DFT results

Formula  System  Functional  Length of the new Sn-F bond in the product [Å]  Length of the new Si-H bond in the product [Å]
Si(100)(2×1) with two F atoms per dimer (one on each Si)  etch step (*Si)2(*SiF)SnF + HF(g) → (*Si)2SnF2 + *SiHF (HF breaking the Sn-Si dimer bond; Sn in place of the reacting Si atom), simulation box with 1.18 nm² in-plane area  r²SCAN+rVV10  1.92  1.49